DFT results

Q: What does r2SCAN, averaged at 300 K give for Lu3GaO6 in Cmc21?
A: The avg. mh* is 2.57 m₀.

Q: What does r2SCAN+U+rVV10, averaged at 300 K give for sodium chromite in I41/amd?
A: The avg. mh* is 3.71 m₀.

Q: What does r2SCAN, averaged at 300 K give for magnesia in Fm-3m?
A: The avg. mh* is 2.25 m₀.

Q: What does a calculation of effective masses (r2SCAN on HSE06's structure, without spin-orbit coupling) give for ordered Sr0.5Ca0.5S in R-3m?
A: The avg. mh* is 0.93 m₀, the conduction-band density of states effective mass is 1.06 m₀, the effective electron mass mn* in the direction of lowest mass is 0.43 m₀, the electron effective mass in the heaviest direction is 0.43 m₀, the energy of the next band above the CBM at the same k-point, relative to the CBM is 2.99 eV and the m*_DOS,h is 1.39 m₀.

Task: estimate the a calculation of effective masses (r2SCAN on HSE06's structure, without spin-orbit coupling) result for MgIn2Se4 in R-3m.
Answer: avg. mh* 2.52 m₀, conduction-band density of states effective mass 0.17 m₀, effective electron mass mn* in the direction of lowest mass 0.16 m₀, electron effective mass in the heaviest direction 0.24 m₀, energy of the next band above the CBM at the same k-point, relative to the CBM 0.84 eV and m*_DOS,h 8.37 m₀

Q: What does r2SCAN+rVV10, averaged at 300 K give for BaHfN2 in P4/nmm?
A: The avg. mh* is 0.84 m₀.

Task: estimate the r2SCAN+rVV10, averaged at 300 K result for BaSnS2 in P21/c.
Answer: avg. mh* 0.92 m₀

Q: What does r2SCAN+rVV10, averaged at 300 K give for TlGaSe2 in I4/mcm?
A: The avg. mh* is 0.581 m₀.

Task: estimate the r2SCAN, averaged at 300 K result for SrCa2CdO4 in Cmmm.
Answer: avg. mh* 1.30 m₀

Q: What does r2SCAN, averaged at 300 K give for scotlandite (lead(II) sulfite)?
A: The avg. mh* is 1.93 m₀.

Task: estimate the r2SCAN, averaged at 300 K result for Sr2BiTaO6 in P21.
Answer: avg. mh* 5.68 m₀

Q: What does r2SCAN+rVV10, averaged at 300 K give for ZrTiSe2S4 in Pm?
A: The avg. mh* is 1.25 m₀.